the reaction RuCl2(CO)3* + Al* → RuCl(CO)3* + AlCl* on the Ru(0001) surface was studied in harmonic transition-state theory on RPBE//rev-vdW-DF2 (remark: a ligand is bound by another atom than usual), where its log10 of the reverse rate coefficient in s⁻¹ per surface site at 300 °C, for unit coverages of the reacting species equals 0.4. Within harmonic transition-state theory on r2SCAN+rVV10//rev-vdW-DF2, the dissociation of adsorbed SiH4 to adsorbed SiH3 and H on Mo(110) with 2.3 preadsorbed acetylacetonate ligands per nm² (1.75 nm² cell, acac: acetylacetonate) (remark: the same calculation in rev-vdW-DF2 missed its lab check on clean surfaces' barriers; the layer has a lower arrangement that the search missed; no saddle, as the path falls straight to the products) is found to have a log10 of the reverse rate coefficient in s⁻¹ per surface site at 300 °C, for unit coverages of the reacting species of 8.4 and a base-10 logarithm of the reaction probability per incident gas molecule at 300 °C, if not blocked by the layer of 0.0. the formation of CH2CH2I* and H* from CH3CH2I* on the Rh(111) slab with Cp preadsorbed at a surface density of 1.9 nm⁻² (1.57 nm² cell) was studied in harmonic transition-state theory on r2SCAN+rVV10//rev-vdW-DF2 (remark: the same calculation in rev-vdW-DF2 missed its lab check on clean surfaces' barriers; an adsorbed state may be short-lived; only an estimate, as no saddle converged; the slab's lower magnetic state isn't used; further bonds break past the saddle), where its log10 of the reverse rate coefficient in s⁻¹ per surface site at 300 °C, for unit coverages of the reacting species equals 7.5.